* rhombohedral Ag6 O8 Te1 in R-3, neutral O monovacancy (next to 1 O), 30-atom simulation cell, with respect to the elemental phases: MACE-MPA-0 (machine-learned potential) ΔEf 0.61 eV
* tetragonal Ca2 Ga3 Ir4 Zn1 in P-4m2, neutral Ga monovacancy (4-fold site), 30-atom simulation cell, with respect to the elemental phases: PBEsol ΔEf 2.76 eV